Q: What does OFR2 give for CoNi2Si3 in P4/mmm, tetragonal?
A: The average DOS within approximately ±0.2 eV of the Fermi level is 0.421 states/eV per atom.

Task: estimate the optB86b-vdW result for Ti5CoSi2 in P-4m2.
Answer: average DOS within approximately ±0.2 eV of the Fermi level 1.299 states/eV per atom

Task: estimate the DFT (LDA) result for BaIrIn2 in Cmcm (+1% biaxial strain in the (001) plane).
Answer: average DOS within approximately ±0.2 eV of the Fermi level 0.530 states/eV per atom

Q: What does DFT (r2SCAN) give for VPd7 in Fm-3m, cubic?
A: The average DOS within approximately ±0.2 eV of the Fermi level is 1.253 states/eV per atom, the spin polarization near the Fermi level is 43.62 %, the G_VRH is 62.33 GPa, the E_VRH is 167.7 GPa, the c11 is 227.8 GPa and the c12 is 156.4 GPa.

Q: What does DFT (r2SCAN) give for B2 PtAl (remark: doubtful: the average over energy may be far from the value at the Fermi level itself, and can even change the other way)?
A: The average DOS within approximately ±0.2 eV of the Fermi level is 0.312 states/eV per atom.

Q: What does DFT (LDA) give for monoclinic NbTe2 (+1.5% uniaxial deformation along [010])?
A: The average DOS within approximately ±0.2 eV of the Fermi level is 0.409 states/eV per atom, the elastic strain energy is 1.651 meV/atom and the stress along the uniaxial loading direction (positive for tension) is 1.450 GPa.

Q: What does DFT (r2SCAN) give for Ti2V2Si2C in Cm, monoclinic (pressurized to 3 GPa)?
A: The average DOS within approximately ±0.2 eV of the Fermi level is 0.600 states/eV per atom.

Q: What does DFT (r2SCAN) give for MnRu5Al4 in P4/mmm, tetragonal?
A: The average DOS within approximately ±0.2 eV of the Fermi level is 0.625 states/eV per atom, the spin polarization near the Fermi level is 17.70 % and the maximum site-projected spin moment is 3.340 μB.

Task: estimate the mBEEF result for WCo2Al3 in P4/mmm, tetragonal.
Answer: average DOS within approximately ±0.2 eV of the Fermi level 0.512 states/eV per atom

Q: What does rev-vdW-DF2 give for ZrMo2C2 in Immm, orthorhombic?
A: The average DOS within approximately ±0.2 eV of the Fermi level is 0.570 states/eV per atom.

Q: What does mBEEF give for Nb2V3Mo in R-3m, rhombohedral (-3% (0001) biaxial strain) (remark: doubtful: the average over energy may be far from the value at the Fermi level itself, and can even change the other way)?
A: The average DOS within approximately ±0.2 eV of the Fermi level is 0.712 states/eV per atom.

Task: estimate the optB88-vdW result for HfWV2Si4 in Pmm2, orthorhombic.
Answer: average DOS within approximately ±0.2 eV of the Fermi level 0.662 states/eV per atom

Q: What does DFT (r2SCAN) give for TiAuZn2 in P4/mmm, tetragonal?
A: The average DOS within approximately ±0.2 eV of the Fermi level is 0.885 states/eV per atom and the Fermi velocity averaged over the Fermi surface is 3.837 10⁵ m/s.

Task: estimate the DFT (PBEsol) result for BaMg5Cd2 in Immm, orthorhombic.
Answer: average DOS within approximately ±0.2 eV of the Fermi level 0.534 states/eV per atom

Q: What does DFT (PBEsol) give for GdO2 in Fm-3m?
A: The average DOS within approximately ±0.2 eV of the Fermi level is 0.715 states/eV per atom, the Fermi velocity averaged over the Fermi surface is 2.492 10⁵ m/s, the spin polarization near the Fermi level is 99.99 %, the G_VRH is 39.86 GPa, the E_VRH is 109.6 GPa and the maximum site-projected spin moment is 6.709 μB.

Task: estimate the OFR2 result for Co4ZnSi3 in R3, rhombohedral (-2.4% (0001) biaxial strain).
Answer: average DOS within approximately ±0.2 eV of the Fermi level 0.337 states/eV per atom, spin polarization near the Fermi level -15.87 % and maximum site-projected spin moment 0.571 μB

Task: estimate the r2SCAN+rVV10 result for SrCaMg2Ag4 in Pmm2, orthorhombic.
Answer: average DOS within approximately ±0.2 eV of the Fermi level 0.445 states/eV per atom

Q: What does DFT (LDA) give for TaPd8 in I4/mmm?
A: The average DOS within approximately ±0.2 eV of the Fermi level is 0.813 states/eV per atom.

Task: estimate the optB88-vdW result for UFeGa5 in P4/mmm, tetragonal (+3% uniaxial deformation along [110]).
Answer: average DOS within approximately ±0.2 eV of the Fermi level 1.056 states/eV per atom and maximum site-projected spin moment 0.000 μB

Task: estimate the hybrid DFT (HSE06) result for YGa4 in P21/m, monoclinic.
Answer: average DOS within approximately ±0.2 eV of the Fermi level 0.220 states/eV per atom

Task: estimate the LDA (VWN) result for TiMnSb in P4/nmm, tetragonal.
Answer: average DOS within approximately ±0.2 eV of the Fermi level 0.551 states/eV per atom

Q: What does BLYP give for MoTiCSi in R3m, rhombohedral (pressurized to 3 GPa)?
A: The average DOS within approximately ±0.2 eV of the Fermi level is 0.792 states/eV per atom and the Fermi velocity averaged over the Fermi surface is 3.318 10⁵ m/s.

Q: What does rMS-RPBEl give for BaTiSe3 in P63/mmc (+2% uniaxial strain along [0001])?
A: The average DOS within approximately ±0.2 eV of the Fermi level is 0.228 states/eV per atom, the elastic strain energy is 2.260 meV/atom and the stress along the uniaxial loading direction (positive for tension) is 1.508 GPa.

Q: What does SCAN give for Ta5Cu3 in P4/mmm, tetragonal?
A: The average DOS within approximately ±0.2 eV of the Fermi level is 0.706 states/eV per atom.

Task: estimate the TPSS result for Sn3S4Te2 in P-3m1, trigonal.
Answer: average DOS within approximately ±0.2 eV of the Fermi level 0.282 states/eV per atom

Q: What does WC give for CeNi in Cmcm, orthorhombic?
A: The average DOS within approximately ±0.2 eV of the Fermi level is 2.497 states/eV per atom and the Fermi velocity averaged over the Fermi surface is 1.410 10⁵ m/s.

Q: What does LAK give for Cd2SeTe in P4/nmm, tetragonal (+1.5% uniaxial deformation along [100])?
A: The average DOS within approximately ±0.2 eV of the Fermi level is 0.160 states/eV per atom.

Task: estimate the DFT (PBEsol) result for tetra-auricupride (AuCu).
Answer: average DOS within approximately ±0.2 eV of the Fermi level 0.304 states/eV per atom and Fermi velocity averaged over the Fermi surface 10.87 10⁵ m/s

Task: estimate the r2SCAN+SOC result for Hf6C in P-31m, trigonal.
Answer: average DOS within approximately ±0.2 eV of the Fermi level 0.578 states/eV per atom

Task: estimate the r2SCAN-L result for Sr6AlInO2 in Fm-3m, cubic.
Answer: average DOS within approximately ±0.2 eV of the Fermi level 0.909 states/eV per atom

Q: What does DFT (PBEsol) give for MnFe3Co3Pt in P4mm (-1% biaxial strain in the (001) plane) (remark: not the ground state)?
A: The average DOS within approximately ±0.2 eV of the Fermi level is 1.140 states/eV per atom, the spin polarization near the Fermi level is 1.54 %, the maximum site-projected spin moment is 2.917 μB, the E_MAE (easy axis > 0) is 0.589 meV/atom, the magneto-crystalline anisotropy energy (MAE) per volume (positive values favour an easy axis) is 8.203 MJ/m³ and the element-resolved orbital moment for the most magnetic element is 0.095 μB.

Task: estimate the DFT (r2SCAN) result for Ni2CuSn2 in P3m1, trigonal (same cell size and shape as Ni2AuSn2).
Answer: average DOS within approximately ±0.2 eV of the Fermi level 0.356 states/eV per atom